Calculated properties

When a neutral Ge vacancy (VGe) in Li₂Be₂GeS in No. 99 (24-atom simulation cell, with respect to the elemental phases) is calculated with DFT (PBE), the formation energy is 2.61 eV. We ran DFT (PBEsol) on the (111) surface of L12 AgPt3 in Pm-3m (6.8 Å film) and found that its density of states within about 0.2 eV of the Fermi energy is 1.135 states/eV per atom. We ran PBE+D3(BJ) on a film, in (11-20) orientation, of MgZnSe₂ (about 8 Å thick, with tellurium in place of the outermost selenium) and found that its ionization potential is 5.73 eV. When HfZr4Ta2N7 in C2/m is calculated with PET-MAD-S 1.6 (machine-learned potential), the incompressibility is 225 GPa. We ran revPBE on SnGeSi₁₀ in No. 6 and found that its theoretical E_gap is 0.20 eV. When In₂Ga₃As₅ in No. 160 is calculated with DFT (PBE), the a-axis lattice constant is 4.192 angstrom and the lattice constant c is 51.45 angstrom. We ran HSE03 on P at the O position (PO) (site 3 of 3) in Mg₃ZnO₄ in No. 123 ((001)-oriented, in-plane biaxial strain of +1.6%, 1 of 16 sites doped) and found that its theoretical largest energy gap near the Fermi level is 1.643 eV, its theoretical HOMO-LUMO gap is 0.227 eV, its net magnetic moment of the simulation cell (spin only) is 0.998 μ_B and its largest atomic spin magnetic moment is 0.237 μ_B. Experiment gives Au (Fm-3m) a mean surface energy of 1.35 J/m². When the (111) surface of Au in Fm-3m (14.1 Å film) is calculated with DFT (PBEsol), the surface energy σ is 0.99 J m-2. We ran PBE+D3(BJ) on AlIn2GaAs2Sb2 in Pmm2 and found that its volume is 29.1 Å^3/atom. When the (001) surface of TiGeSi in C2/c (6.5 Å film) is calculated with DFT (PBE), the density of states within about 0.2 eV of the Fermi energy is 0.995 states/eV per atom. We ran DFT-LDA on a nanosheet of MoSeTe in No. 186 (3L) (remark: doubtful) and found that its conduction band minimum below the vacuum level is 5.44 eV. We ran DFT-LDA on Ge₄S₂TeSe in No. 6 (remark: doubtful: the cell and its end members may not have kept one structure) and found that its ΔE_mix vs. P21/m Ge₂SSe and P21/m Ge₂STe is 13.83 meV/atom. When a neutral F vacancy (VF) (site 1 of 2) in Li₂MnF₆ in No. 136 (periodic cell with 36 atoms) is calculated with DFT (PBEsol), the net magnetic moment of the simulation cell (spin only) is 13 μ_B. As measured, Al2O3 (phase not stated) has an electron affinity of 1.35 eV. We ran DFT (PBEsol) on the (010) surface of Al2O3 in Pnnm (19.4 Å film) and found that its conduction band minimum below the vacuum level is 4.28 eV. When 2H-WSSe is calculated with DFT (PBE), the directionally averaged hole effective mass (harmonic mean) is 0.691 m0. We ran DFT (PBE) on the (110) face of GeSiC₂ in No. 122 (H-passivated thin film, t = 9.5 Å) and found that its slab thickness between the outermost non-H nuclei is 7.948 angstrom and its minimum interatomic distance excluding H atoms is 1.872 angstrom.